First-principles data

AlGa3Sb4 (space group P3m1), at 2 GPa by GGA-PBE → lattice parameter along the a axis 4.327 angstrom, length of lattice vector c 14.24 angstrom, volumetric mass density 5.200 g/cm^3, mean nearest-neighbor separation 2.654 angstrom, shortest Ga nearest-neighbour distance 2.653 angstrom, first-shell Ga bond distance (max.) 2.664 angstrom